NiCo₄ (space group Immm) / DFT-LDA (remark: doubtful: it includes the strain energy of another functional's geometry) / formation energy: 0.05 eV/atom
Mg2Pb2SnS5 (space group R3m) / r2SCAN meta-GGA / formation energy: -0.97 eV/atom
Ag₃K₂RbSb₂ (space group R3̄m) / r2SCAN+D3(BJ) / formation energy: -0.42 eV/atom
HgAg₂GeS₄ (space group I4̄) / MACE-MPA-0 (machine-learned potential) / formation energy: -0.22 eV/atom
SrGa2S4 (space group I422) / rev-vdW-DF2 / formation energy: -1.25 eV/atom
Ag₂YMgSi₂ (space group P3̄m1) / SCAN / formation energy: -0.38 eV/atom
Sc₄Sb₃Se (space group Pm3̄m) / HSE06 hybrid DFT (remark: doubtful: it includes the strain energy of another functional's geometry) / formation energy: -1.28 eV/atom
B19 VPt (space group Pmma) / r2SCAN meta-GGA / formation energy: -0.60 eV/atom
Zn₂LaBaSb₂ (space group P3̄m1) / WC / formation energy: -0.68 eV/atom
GaCuRh₂ (space group Fm3̄m) / DFT (PBEsol) / formation energy: -0.37 eV/atom
Zn2Cd2SSe2Te (space group Amm2) / r2SCAN meta-GGA / formation energy: -0.72 eV/atom
K₂FBr (space group R3̄m) / MS2 (remark: doubtful: it includes the strain energy of another functional's geometry) / formation energy: -2.22 eV/atom